{"compound": "SrMnSn", "space_group": "P4/nmm", "method": "r2SCAN+rVV10", "largest atomic moment [μB]": 4.20, "magnetisation [T]": 0.00, "lead of parallel spins over the best other order [meV per magnetic atom]": -204}
{"compound": "Ca2Ni2O5", "space_group": "Pbam, no. 55", "method": "r2SCAN+U", "largest atomic moment [μB]": 1.11, "magnetisation [T]": 0.23, "size of the spin polarisation at Fermi level [%]": 96, "lead of parallel spins over the best other order [meV per magnetic atom]": 15}